DFT results

Calculations on GaNbO4 in Pnc2 (at 300 K) with r2SCAN meta-GGA yield a lattice thermal conductivity of 5.1 W/(m K), an isotopically pure lattice thermal conductivity of 5.1 W/(m K), a lattice thermal conductivity in 100 nm grains of 3.8 W/(m K), a lattice thermal diffusivity of 1.8 mm²/s, an isochoric heat capacity of 2.89 MJ/(m³ K) and a heat capacity weighted anharmonic linewidth percent of frequency of 3.1. Calculations on CuScS2 in P3m1 (at 300 K) with r2SCAN meta-GGA yield a lattice thermal conductivity (a) of 4.8 W/(m K), a lattice thermal conductivity (b) of 4.8 W/(m K) and a lattice thermal conductivity (c) of 3.6 W/(m K). Calculations on MnGe₂O₆ in P4₂/mnm, #136 (calculated at 600 K) with r²SCAN+U yield a lattice thermal conductivity of 16 W/(m K), an isotopically pure lattice thermal conductivity of 16 W/(m K), a lattice thermal conductivity in 100 nm grains of 11 W/(m K), a lattice thermal diffusivity of 4.0 mm²/s, an isochoric heat capacity of 3.99 MJ/(m³ K) and a heat capacity weighted anharmonic linewidth percent of frequency of 2.0. With r²SCAN+rVV10, we obtain for Ba₆Te₅S in C2/m, #12 (calculated at 300 K) a lattice thermal conductivity of 3.2 W/(m K), an isotopically pure lattice thermal conductivity of 3.2 W/(m K), a lattice thermal conductivity in 100 nm grains of 2.2 W/(m K), a lattice thermal diffusivity of 3.2 mm²/s, an isochoric heat capacity of 0.99 MJ/(m³ K) and a heat capacity weighted anharmonic linewidth percent of frequency of 1.8. With r²SCAN+U, we obtain for 4H-Ba₀.₅Sr₀.₅MnO₃ (calculated at 600 K) a lattice thermal conductivity of 2.5 W/(m K), an isotopically pure lattice thermal conductivity of 2.5 W/(m K), a lattice thermal conductivity in 100 nm grains of 2.3 W/(m K), a lattice thermal diffusivity of 0.80 mm²/s, an isochoric heat capacity of 3.16 MJ/(m³ K) and a heat capacity weighted anharmonic linewidth percent of frequency of 4.5. With r²SCAN+rVV10, we obtain for SrLaAsSe in R3m (at 300 K) a lattice thermal conductivity of 9.0 W/(m K), an isotopically pure lattice thermal conductivity of 9.2 W/(m K), a lattice thermal conductivity in 100 nm grains of 6.0 W/(m K), a lattice thermal diffusivity of 6.8 mm²/s, an isochoric heat capacity of 1.33 MJ/(m³ K) and a heat capacity weighted anharmonic linewidth percent of frequency of 0.59. Calculations on SnIrSe in P21/c (at 300 K) with r2SCAN meta-GGA yield a lattice thermal conductivity of 14 W/(m K), an isotopically pure lattice thermal conductivity of 14 W/(m K), a lattice thermal conductivity in 100 nm grains of 6.6 W/(m K), a lattice thermal diffusivity of 7.3 mm²/s, an isochoric heat capacity of 1.93 MJ/(m³ K) and a heat capacity weighted anharmonic linewidth percent of frequency of 0.44. Calculations on CuTaO₃ in C2/m, #12 (calculated at 300 K) with r2SCAN meta-GGA yield a lattice thermal conductivity of 3.2 W/(m K), an isotopically pure lattice thermal conductivity of 3.2 W/(m K), a lattice thermal conductivity in 100 nm grains of 2.1 W/(m K), a lattice thermal diffusivity of 1.3 mm²/s, an isochoric heat capacity of 2.34 MJ/(m³ K) and a heat capacity weighted anharmonic linewidth percent of frequency of 2.9. With r2SCAN meta-GGA, we obtain for Rh₂(SeO₃)₃ in P6₃/m, #176 (calculated at 600 K) a lattice thermal conductivity (a) of 2.0 W/(m K), a lattice thermal conductivity (b) of 2.0 W/(m K) and a lattice thermal conductivity (c) of 5.7 W/(m K). Calculations on CaMnSbO6 in P-31c (at 600 K) with r²SCAN+U (remark: metallic, and in good metals electrons carry most of the heat; the lattice part leaves out scattering by electrons, so may be too high) yield a lattice thermal conductivity of 2.4 W/(m K), an isotopically pure lattice thermal conductivity of 2.4 W/(m K), a lattice thermal conductivity in 100 nm grains of 2.1 W/(m K), a lattice thermal diffusivity of 0.80 mm²/s, an isochoric heat capacity of 3.07 MJ/(m³ K) and a heat capacity weighted anharmonic linewidth percent of frequency of 3.9. With r²SCAN+U, we obtain for NiMn2O6 in P-31m (at 300 K) a lattice thermal conductivity (a) of 17 W/(m K), a lattice thermal conductivity (b) of 17 W/(m K) and a lattice thermal conductivity (c) of 9.6 W/(m K). Calculations on Sr₂Si₅N₈ in Pmn2₁, #31 (calculated at 600 K) with r2SCAN meta-GGA yield a lattice thermal conductivity (a) of 3.0 W/(m K), a lattice thermal conductivity (b) of 2.2 W/(m K) and a lattice thermal conductivity (c) of 3.0 W/(m K). With r²SCAN+U, we obtain for Sr₃LaMn₂W₂O₁₂ in P1, #1 (calculated at 300 K) a lattice thermal conductivity (a) of 2.7 W/(m K), a lattice thermal conductivity (b) of 2.3 W/(m K) and a lattice thermal conductivity (c) of 2.9 W/(m K). With r2SCAN meta-GGA, we obtain for SrZnAs₂O₇ in P2₁/c, #14 (calculated at 600 K) a lattice thermal conductivity (a) of 1.5 W/(m K), a lattice thermal conductivity (b) of 1.4 W/(m K) and a lattice thermal conductivity (c) of 1.3 W/(m K). With r2SCAN meta-GGA, we obtain for Ca₂Pt₃O₈ in R3̄m, #166 (calculated at 600 K) a lattice thermal conductivity (a) of 14 W/(m K), a lattice thermal conductivity (b) of 14 W/(m K) and a lattice thermal conductivity (c) of 6.8 W/(m K). With r2SCAN meta-GGA, we obtain for Sr2TiO3F2 in P4/nmm (at 300 K) a lattice thermal conductivity of 3.4 W/(m K), an isotopically pure lattice thermal conductivity of 3.4 W/(m K), a lattice thermal conductivity in 100 nm grains of 2.8 W/(m K), a lattice thermal diffusivity of 1.4 mm²/s, an isochoric heat capacity of 2.45 MJ/(m³ K) and a heat capacity weighted anharmonic linewidth percent of frequency of 4.4. With r2SCAN meta-GGA, we obtain for Mg₂CoCr₃S₈ in R3̄m, #166 (calculated at 600 K) a lattice thermal conductivity of 9.2 W/(m K), an isotopically pure lattice thermal conductivity of 9.3 W/(m K), a lattice thermal conductivity in 100 nm grains of 5.4 W/(m K), a lattice thermal diffusivity of 4.2 mm²/s, an isochoric heat capacity of 2.18 MJ/(m³ K) and a heat capacity weighted anharmonic linewidth percent of frequency of 1.1. With r2SCAN meta-GGA, we obtain for europium hydride chloride in P4/nmm, #129 (calculated at 600 K) a lattice thermal conductivity (a) of 1.8 W/(m K), a lattice thermal conductivity (b) of 1.8 W/(m K) and a lattice thermal conductivity (c) of 1.0 W/(m K). With r²SCAN+U, we obtain for barium nickel pyrophosphate in P1̄, #2 (calculated at 300 K) a lattice thermal conductivity (a) of 3.6 W/(m K), a lattice thermal conductivity (b) of 1.5 W/(m K) and a lattice thermal conductivity (c) of 2.2 W/(m K). With r2SCAN meta-GGA, we obtain for Na₆BeS₄ in P6₃mc, #186 (calculated at 300 K) a lattice thermal conductivity of 2.0 W/(m K), an isotopically pure lattice thermal conductivity of 2.0 W/(m K), a lattice thermal conductivity in 100 nm grains of 1.6 W/(m K), a lattice thermal diffusivity of 1.1 mm²/s, an isochoric heat capacity of 1.88 MJ/(m³ K) and a heat capacity weighted anharmonic linewidth percent of frequency of 2.6. Calculations on Cu₂MgSiSeS₃ in Cm, #8 (calculated at 300 K) with r2SCAN meta-GGA yield a lattice thermal conductivity of 5.3 W/(m K), an isotopically pure lattice thermal conductivity of 5.4 W/(m K), a lattice thermal conductivity in 100 nm grains of 2.5 W/(m K), a lattice thermal diffusivity of 2.8 mm²/s, an isochoric heat capacity of 1.89 MJ/(m³ K) and a heat capacity weighted anharmonic linewidth percent of frequency of 2.7. Calculations on BaBi₂Ga₂O₇ in C2, #5 (calculated at 600 K) with r2SCAN meta-GGA yield a lattice thermal conductivity of 0.87 W/(m K), an isotopically pure lattice thermal conductivity of 0.87 W/(m K), a lattice thermal conductivity in 100 nm grains of 0.79 W/(m K), a lattice thermal diffusivity of 0.40 mm²/s, an isochoric heat capacity of 2.17 MJ/(m³ K) and a heat capacity weighted anharmonic linewidth percent of frequency of 7.5. With r2SCAN meta-GGA, we obtain for B2 TiRu in Pm-3m (at 600 K) (remark: metallic, and in good metals electrons carry most of the heat; by r2SCAN, their part is 140 W/(m K) at 300 K; the lattice part leaves out scattering by electrons, so may be too high) a lattice thermal conductivity of 40 W/(m K), an isotopically pure lattice thermal conductivity of 51 W/(m K), a lattice thermal conductivity in 100 nm grains of 29 W/(m K), a lattice thermal diffusivity of 14 mm²/s, an isochoric heat capacity of 2.80 MJ/(m³ K) and a heat capacity weighted anharmonic linewidth percent of frequency of 0.34. With r2SCAN meta-GGA, we obtain for CaScS₂F in P4/nmm, #129 (calculated at 600 K) a lattice thermal conductivity of 3.3 W/(m K), an isotopically pure lattice thermal conductivity of 3.3 W/(m K), a lattice thermal conductivity in 100 nm grains of 2.8 W/(m K), a lattice thermal diffusivity of 1.5 mm²/s, an isochoric heat capacity of 2.17 MJ/(m³ K) and a heat capacity weighted anharmonic linewidth percent of frequency of 4.3.